Calculated properties

Formula	Space group	System	Method	Remark	Result
wurtzite ZnO	P63mc	interstitial H, charge +1	r2SCAN + T-matrix	not checked against measurements; the defect's scattering is probably a little low; a weak resonance can come from the cell's size; rough, as an atom is too loosely held to be harmonic	phonon-scattering resonance frequency f_res 1.5 THz
I⁺ fragment ion production via e⁻ + RuO2I → RuO2 + I⁺ + 2e⁻ in the gas phase	-	-	PBE0-D3(BJ)//ωB97X-D3(BJ)	not checked against measurements; includes a large, rough spin-orbit shift	thermodynamic threshold energy at 0 K 12.72 eV
diffusion of the Ni vacancy along the coincidence interface of NiAl(110) with Ru(0001)	-	matched at 8:15 surface cells, rotated by 30°, Ru strained by -0.2% and -2.2%	RPBE	the same calculation in r2SCAN missed its lab check; an idealized interface	barrier height for diffusive migration along [001] 1.72 eV
the aqueous half-reaction [Fe(CN)6]³⁻ + e⁻ ⇌ [Fe(CN)6]⁴⁻	-	ligand, in any protonation state: cyanide	ωB97M-V/SMD//B3LYP-D4 with no outer waters and a literature proton hydration energy	this method missed its lab check; the method's mean absolute error on like measurements is 0.49 V; a species' energy may be somewhat high, as it was relaxed in another filling of its open shell	standard reduction potential vs. SHE 0.02 V
the aqueous cleavage of the Si-N bond of Si(NHSiH3)3-NH2 (a cluster model of silicon nitride) by H2PO4⁻	-	3 further explicit waters, etchant at 1 mol/L, associative path	r2SCAN-D4/SMD//B3LYP-D4	this method missed its lab check	Gibbs free energy of the reactant complex relative to the separated reactants at 25 °C 7.3 kJ/mol; ΔG_TS1 relative to the sum of the isolated reactants (Si–O bond making, T = 25 °C) 33.7 kJ/mol; ΔG_IM relative to the sum of the isolated reactants (adduct intermediate, T = 25 °C) -13.2 kJ/mol; G_rel(TS2) at 25 °C (Si–N bond rupture, isolated reactants = 0) -8.8 kJ/mol; Gibbs free energy of the product complex relative to the separated reactants at 25 °C -62.9 kJ/mol
polar orthorhombic (Pca21) Hf0.5Zr0.5O2 with Ti on 6.25% of the cation sites	-	epitaxially strained to the (111) plane of the polar phase at +1% biaxial strain, in its own lowest-energy orientation, single Hf15Zr15Ti2O64 SQS	LDA	not checked against measurements	shortest edge length of the pseudo-cubic unit cell 4.994 Å; length of the middle pseudocubic axis 5.012 Å; longest pseudocubic lattice constant 5.212 Å
clean NiAl(110)	-	Se atom (bonded to 2 Ni and 2 Al of the surface) of reacted H2Se (split into Se (on Al and Ni) and 2 × H (on Ni)), adsorbed at a surface density of 1.08 × 10¹⁴ per cm²	r2SCAN ΔSCF on r2SCAN+rVV10 geometries	not checked against measurements; other products may be lower	Se 3d5/2 BE shift from Se with 2 bonded H neighbors in H2Se vapor (WF of the adsorbate-free surface added) -3.65 eV; initial-state contribution to ΔCEBE(Se 3d5/2) w.r.t. Se bonded to 2 H in an isolated H2Se molecule, with the work function φ of the adsorbate-free slab added 0.43 eV; screening contribution ΔE_scr to the Se 3d5/2 XPS shift from Se with 2 H nearest neighbours in H2Se vapour, after adding the surface's pre-adsorption work function -4.08 eV
tetragonal (P42/nmc) HfO2 with Zr on 25% of the cation sites, with the dopants filling adjacent cation planes in turn, normal to the polar phase's c axis	-	stress-free, Hf24Zr8O64 cell	HSE06	-	computed E_g (counting any defect levels) 6.14 eV
Sr–La pair (neutral atoms, isolated)	-	lowest electronic state found, interaction energy divided by the bare nuclear Coulomb repulsion	scalar-relativistic r2SCAN	not checked against measurements	screening function χ at an internuclear separation of 0.8 Å 0.0158; screening function χ at an internuclear separation of 0.9 Å 0.0114; screening function χ at an internuclear separation of 1 Å 0.00851
180° polarization domain wall on the (010) plane of orthorhombic Hf0.929Y0.036Nb0.036O2 (space group No. 29, Pca2_1)	-	phase flip of the tetragonal pattern, polar layers coincident across the wall, Pbca-like local stacking, a single random decoration of 168 lattice sites	r2SCAN+rVV10	-	single-domain lattice parameter a 5.237 Å; lattice constant b (of a single domain) 5.027 Å; lattice parameter c of a single domain 5.050 Å
reaction cyclo[C(CH2CH3)(O)CHCHCHCHCH]* → PhEt* + O* on Mo(110)	-	PhEt: ethylbenzene	r2SCAN+rVV10//rev-vdW-DF2	the same calculation in rev-vdW-DF2 missed its lab check	forward activation barrier from the adsorbed reactant 0.12 eV
tetragonal P4mm PbTiO3(001) ferroelectric capacitor with Pt(001) electrodes under short-circuit boundary conditions	-	17 cation planes thick, ending in TiO2, fcc Pt strained to fit the film, abrupt single-domain model, with Sn in place of all the outermost cations at its top interface, polarized toward the top interface	LDA on r2SCAN+rVV10 geometries	the same calculation in HSE06 missed its lab check; carriers spilled into the film in r2SCAN+rVV10, so barriers and fields reflect a pinned band edge, not the interface	n-type SBH (polarization away from the interface) 0.96 eV; φ_Bn at the interface where P points from the film into the electrode 2.08 eV; hole barrier Φ_h at the interface with negative bound polarization charge 0.73 eV; Φ_p (P pointing toward the interface) -0.39 eV
hafnium oxide	Pca2_1	N interstitial	DD-RSH-CAM	-	nearest-neighbour distance d_NN of N (neighbour: O), charge +3 1.38 Å; nearest-neighbour distance d_NN of N (neighbour: O), charge +2 1.29 Å; nearest-neighbour distance d_NN of N (neighbour: O), charge +1 1.39 Å; nearest-neighbour distance d_NN of N (neighbour: O), charge 0 1.33 Å; nearest-neighbour distance d_NN of N (neighbour: O), charge -1 1.46 Å; nearest-neighbour distance d_NN of N (neighbour: Hf), charge -3 2.07 Å
aqueous cleavage of the Ga-O bond of [Ga(OH)3-OSi(OH)3]⁻ (a cluster model of a silicate of Ga) by acid hydrolysis with H3O⁺	-	explicit solvation by 3 extra waters, 1 molar etchant, hydrolytic mechanism	LC-ωPBE-D3(BJ)/SMD//B3LYP-D4	this method missed its lab check; the metal has fewer neighbors than in many solids, so may react far more easily than its film; the metal may hold too few waters; ωB97M-V's barriers on metals are below measured ones; forms with a further bridge, which can be much lower, were left out	Gibbs energy of activation at 25 °C taken as the largest increase from the reactants or any preceding minimum 35.7 kJ/mol; log10 k (Eyring, per bond, k in s⁻¹, 25 °C, 1 M etchant) 6.5
single Na atom on free-standing graphene with a double vacancy in its 555-777 reconstruction	-	initial adsorption site, periodic layer of 70 atoms per supercell	r2SCAN+rVV10	-	work function of the face carrying the atom 3.74 eV
fluorinated rutile SnO2(110) (9.3 F/nm²)	-	reaction SnH3* + F* → Sn vacancy + SnH3F(g) at a top Sn atom (originally bonded to 5 O and 1 F), periodic surface cell, 1.29 nm² in area	r2SCAN+rVV10	not checked against measurements; a state may be metastable; sensitive to the slab's thickness	ΔE_des of the etch product 1.73 eV
amorphous In-Ga-Zn-O (In:Ga:Zn = 5:1:3)	-	O atom (bonded to 2 In and 2 Zn; 2.67 Å from the defect) at an O vacancy holding two H (charge 0; as two H on metals; the missing O was bonded to 2 In and 1 Zn; nearest metals In at 2.1 Å, In at 2.1 Å, Zn at 2.2 Å, In at 3.2 Å and Zn at 3.2 Å)	r²SCAN	not checked against measurements; a learned potential made the glass; with the core hole its sign may differ	initial-state O 1s binding energy relative to the average for oxygen in the defect-free film -0.04 eV; change in the atom's initial-state O 1s binding energy on introducing the defect 0.13 eV
fifth intermediate in the aqueous cleavage of the Si-O bond of Si(OSiH3)F2-OSiH3 (a cluster model of SiO2) by acid hydrolysis with H3O⁺	-	3 further explicit waters, etchant at 1 mol/L, associative path; at this point: adduct	B3LYP-D4/C-PCM	-	silicon–oxygen separation along the bond to the leaving group 1.887 Å
atomic N adsorbed on amorphous SiO2 with 2.1 OSiMe3 and 2.1 OH per nm²	-	adsorbate surface density 0.69 × 10¹⁸ m⁻²	rev-vdW-DF2//r2SCAN+rVV10	not checked against measurements; distant slab atoms move, so it may depend on the cell's size; one small patch, and a learned potential made the glass; the surface is metastable, as it has a lower form; at best metastable, as a reacted form is lower in r2SCAN+rVV10; a bond of the surface opens	adsorption energy E_ads (negative = exothermic) -1.55 eV; adsorption energy using one-half the total energy of free N2 as the zero 3.61 eV
clean anatase TiO2(101) surface	-	ordered monolayer of the phosphonic acid C2H7O3P (R-PO(OH)2 → RPO3H* + H*, R = ethyl, H* on a surface anion), 5.17 molecules per square nanometre, with 2 in the computational cell	BEEF-vdW on rev-vdW-DF2 geometries	not checked against measurements; protons moved, so the layer isn't quite the equation's product	average reaction energy per adsorbate (uncoated surface and gas as reference, negative = favourable) -1.34 eV
AuLi2Sb	F-43m	structure optimized with r2SCAN	HSE06	its Fermi surface is small, so slight doping could change this greatly; the lattice has imaginary phonons at 295 K in one or more functionals	ρ₀λ figure of merit in the constant-mean-free-path approximation 476 ×10⁻¹⁶ Ω m²
Mo2N	I41/amd	free-standing 0.55 nm diameter [110] nanowire, 12 atoms per repeat, as Mo8N4, 300 K, current along the wire	r²SCAN	not checked against measurements; partly reconstructed from the ideal cut; magnetic here, unlike the bulk, perhaps spuriously; functionals differ widely on its moments; its moments gain little, and may vanish with more k-points	ballistic electrical conductance for a chemical potential shift of -0.2 eV 0.674 G₀; ballistic electrical conductance for a chemical potential shift of -0.1 eV 0.641 G₀; ballistic electrical conductance for a chemical potential shift of +0.1 eV 0.617 G₀; ballistic electrical conductance for a chemical potential shift of +0.2 eV 0.891 G₀
the aqueous cleavage of the Ge-Si bond of GeH(SiH3)2-SiH3 (a cluster model of SiGe) by F⁻	-	3 further explicit waters, etchant at 1 mol/L, direct path with no adduct	LC-ωPBE-D3(BJ)/SMD//B3LYP-D4	this method missed its lab check; the change with temperature is unreliable; ωB97M-V's barriers for Ge and SiGe are far above those from measured etch rates	log10 k (Eyring, per bond, k in s⁻¹, 80 °C, 1 M etchant) -17.1
gas-phase reaction GeH3(OiPr) → GeH3 + OiPr	-	-	a collision-limit estimate on CCSD(T)//PBE0-D3(BJ)	not checked against measurements	log10 of the upper limit to the high-pressure-limit rate constant (s⁻¹) at 200 °C -22.9; log10 of the upper limit to the high-pressure-limit rate constant (s⁻¹) at 300 °C -15.7; log10 of the upper limit to the high-pressure-limit rate constant (s⁻¹) at 400 °C -10.6